Crystal; Functional; Result
P4/nmm SrHCl(001) grown on F-43m ZnSe(100); r2SCAN+rVV10; "interfacial work of separation 0.487 J/m2; shortest distance across the interface 2.77 Å; dipole-induced potential shift at the interface -0.569 eV"
Fm-3m Cu(100) grown on Pm-3m SrTiO3(100); r2SCAN+rVV10; "shortest distance across the interface 2.05 Å; dipole-induced potential shift at the interface 0.599 eV"
P63mc BeO(0001)B on R-3 CaSnO3(0001), fit 2; r2SCAN+rVV10; "interfacial work of separation 1.93 J/m2; shortest distance across the interface 1.58 Å; dipole-induced potential shift at the interface 1.92 eV"
Im-3m Fe(110) grown on P-3m1 MgO2H2(0001), lattice match 2; r2SCAN+rVV10; "shortest distance across the interface 2.42 Å; dipole-induced potential shift at the interface 1.39 eV"